First-principles data

- AgPd2Al5O8(OH)2 in P2/m, no. 10: r2SCAN meta-GGA reflectance difference between polarizations at 555 nm 9 points